Calculated properties

## dissociation step *Pt(C2H4)F5 → *PtF5 + *C2H4 on the (111) facet of Pt
rev-vdW-DF2 results
Pt-C distance in the transition state (breaking bond): 3.23 Å
magnitude of the transition state's imaginary frequency (rigid slab): 88 cm-1
net Bader charge on the adsorbate in the transition state: -1.01 e
zero-point correction to the forward barrier: -0.12 eV